Calculated properties

| Formula | Symmetry | Method | Remark | E$_{form}$ [eV atom⁻¹] |
|---|---|---|---|---|
| Cu4Cd3GeBi4 | P-43m | LDA | - | 0.19 |
| Na4HgP2 | R-3m | MS2 | doubtful: it includes the strain energy of another functional's geometry | -0.40 |
| VCuCd2 | P4/mmm | TM | - | 0.26 |
| La$_{2}$CCl$_{2}$ | P$\bar{3}$m1, #164 | HSE06+D3(BJ) | - | -1.60 |